When Zn2GaMg intermetallic (Pmma) (uniaxial strain ∥ [001]: -2%) is calculated with r²SCAN, the density of states within about 0.2 eV of the Fermi level is 0.288 states/eV per atom, the energy relative to the unstrained cell is 1.640 meV/atom and the uniaxial stress, positive in tension is -1.367 GPa.
When SnSi8C (R3m) (-2.4% uniaxial strain along [11-20]) is calculated with GFN1-xTB (tight binding), the density of states within about 0.2 eV of the Fermi level is 0.155 states/eV per atom.
When SnGe8C (R3m) is calculated with v2-sregTM (remark: doubtful: the k-mesh, or the interpolation on it, may be too coarse), the density of states within about 0.2 eV of the Fermi level is 0.090 states/eV per atom.
We ran r²SCAN on PdSn4 intermetallic (Ccce) ((001) in-plane biaxial strain of +3%, no out-of-plane cell relaxation) (remark: doubtful) and found that its density of states within about 0.2 eV of the Fermi level is 0.402 states/eV per atom and its energy relative to the unstrained cell is 17.09 meV/atom.
When Au7Cu intermetallic (I4/mmm) is calculated with optB88-vdW (remark: doubtful), the density of states within about 0.2 eV of the Fermi level is 0.242 states/eV per atom.
We ran vdW-DF-cx on Ni5CuGa4 intermetallic (P4/mmm) and found that its density of states within about 0.2 eV of the Fermi level is 0.477 states/eV per atom.
When Hf6TlGaN (F-43m) is calculated with LAK, the density of states within about 0.2 eV of the Fermi level is 0.780 states/eV per atom.
We ran r²SCAN on In3Se (indium selenide) (Imm2) and found that its density of states within about 0.2 eV of the Fermi level is 0.312 states/eV per atom and its mean Fermi velocity is 9.213 10⁵ m/s.
When anti-CdI2-type Ti2O (P-3m1) (-2% uniaxial strain along [1-100]) is calculated with SCAN, the density of states within about 0.2 eV of the Fermi level is 0.335 states/eV per atom and the mean Fermi velocity is 4.129 10⁵ m/s.
When β1-Cu3Al (Fm-3m) (-1.5% equibiaxial strain in (110)) is calculated with SCAN+rVV10, the density of states within about 0.2 eV of the Fermi level is 0.248 states/eV per atom, the mean Fermi velocity is 12.30 10⁵ m/s, the energy relative to the unstrained cell is 6.745 meV/atom and the mean in-plane stress, positive in tension is -4.929 GPa.
We ran HSE06+D3(BJ) on TiTeSe2 (Pm) (uniaxial strain ∥ [100]: +3.6%) (remark: doubtful: the average over energy may be far from the value at the Fermi level itself, and can even change the other way) and found that its density of states within about 0.2 eV of the Fermi level is 0.105 states/eV per atom.
We ran WC on Hf3TaBi2As2 (hafnium tantalum bismuth arsenide) (P3m1) (in the unit cell of Hf3ZrBi2As2) and found that its density of states within about 0.2 eV of the Fermi level is 0.397 states/eV per atom.
When Ba2CuO3 (barium copper oxide) (Immm) is calculated with DFT-LDA, the density of states within about 0.2 eV of the Fermi level is 0.119 states/eV per atom.
We ran GGA-PBEsol on indium(III) arsenide (P63/mmc) and found that its density of states within about 0.2 eV of the Fermi level is 0.387 states/eV per atom and its mean Fermi velocity is 7.624 10⁵ m/s.
When LaRu2Zn2C (P4/mmm) is calculated with GGA-PBEsol, the density of states within about 0.2 eV of the Fermi level is 0.505 states/eV per atom, the shear modulus (Hill average) is 94.09 GPa, the Young's modulus (Hill average) is 236.9 GPa, the elastic constant C11 is 357.9 GPa, the elastic constant C12 is 103.5 GPa and the elastic constant C13 is 85.47 GPa.
We ran DFT-LDA on HfCo3 intermetallic (Pm-3m) and found that its density of states within about 0.2 eV of the Fermi level is 1.527 states/eV per atom, its mean Fermi velocity is 2.314 10⁵ m/s, its spin polarisation near the Fermi level is -22.03 % and its largest spin moment on one atom is 0.366 μB.
We ran r²SCAN-L on FeGaSi2 (iron gallium silicide) (Cmcm) and found that its density of states within about 0.2 eV of the Fermi level is 0.396 states/eV per atom.
We ran HSE12 on HfAg8 intermetallic (I4/mmm) and found that its density of states within about 0.2 eV of the Fermi level is 0.434 states/eV per atom.
When α-diplatinum silicide (+3.6% equibiaxial strain in (100)) is calculated with WC, the density of states within about 0.2 eV of the Fermi level is 0.257 states/eV per atom, the mean Fermi velocity is 10.86 10⁵ m/s, the energy relative to the unstrained cell is 24.39 meV/atom and the mean in-plane stress, positive in tension is 6.229 GPa.
We ran r²SCAN on Pt3IrGe4 (platinum iridium germanide) (C2/m) and found that its density of states within about 0.2 eV of the Fermi level is 0.311 states/eV per atom.
When γ-Nb4N3 (uniaxial strain ∥ [110]: -0.75%) is calculated with r²SCAN, the density of states within about 0.2 eV of the Fermi level is 0.363 states/eV per atom, the energy relative to the unstrained cell is 0.896 meV/atom and the uniaxial stress, positive in tension is -3.063 GPa.
We ran GGA-PBEsol on LaNiO3 (P4/mbm) and found that its density of states within about 0.2 eV of the Fermi level is 0.309 states/eV per atom, its spin polarisation near the Fermi level is -20.67 % and its largest spin moment on one atom is 0.268 μB.
We ran r²SCAN+SOC on Sc2AlSb (Cmcm) and found that its density of states within about 0.2 eV of the Fermi level is 0.493 states/eV per atom.
We ran r²SCAN on SrAuZnAs2 (I-4m2) and found that its density of states within about 0.2 eV of the Fermi level is 0.338 states/eV per atom.
When Ag (Im-3m) (at 10 GPa) is calculated with DFT-LDA, the density of states within about 0.2 eV of the Fermi level is 0.256 states/eV per atom and the mean Fermi velocity is 14.37 10⁵ m/s.
When Ru3Co2 (I4/mmm) (-2.4% uniaxial strain along [001]) is calculated with DFT-LDA, the density of states within about 0.2 eV of the Fermi level is 1.292 states/eV per atom, the spin polarisation near the Fermi level is -8.68 %, the largest spin moment on one atom is 1.000 μB, the magnetocrystalline anisotropy (positive for an easy axis) is -0.045 meV/atom, the magnetocrystalline anisotropy per volume (positive for an easy axis) is -0.617 MJ/m³ and the orbital moment of the most magnetic element is 0.042 μB.
We ran BEEF-vdW on Ni2Ag2In5Bi (P3m1) (+3% biaxial strain in the (0001) plane) and found that its density of states within about 0.2 eV of the Fermi level is 0.462 states/eV per atom.
When WZrSe4 (tungsten zirconium selenide) (Cmm2) is calculated with GFN1-xTB (tight binding) (remark: doubtful: it relaxed to a cell whose proportions differ from the given one's by over 8%), the density of states within about 0.2 eV of the Fermi level is 0.504 states/eV per atom.
We ran r²SCAN on Hf6PtAl2 intermetallic (P-62m) and found that its density of states within about 0.2 eV of the Fermi level is 0.736 states/eV per atom.
When Fe3Al2Si (iron aluminum silicide) (P-3m1) (+2% equibiaxial strain in (0001)) is calculated with WC, the density of states within about 0.2 eV of the Fermi level is 0.986 states/eV per atom, the spin polarisation near the Fermi level is -26.55 % and the largest spin moment on one atom is 0.284 μB.
When Cs2NaZnF6 (cesium sodium zinc fluoride) (Fm-3m) is calculated with HSE (remark: doubtful: the average over energy may be far from the value at the Fermi level itself, and can even change the other way), the density of states within about 0.2 eV of the Fermi level is 0.773 states/eV per atom.
We ran PBEsol+SOC on CoAg (R-3m) and found that its density of states within about 0.2 eV of the Fermi level is 1.145 states/eV per atom, its largest spin moment on one atom is 1.757 μB and its largest orbital moment on one atom, in size is 0.094 μB.